Computed values

We ran r²SCAN on MnCoAs [Pnma, No. 62] and found that its volume is 13.3 A^3/atom.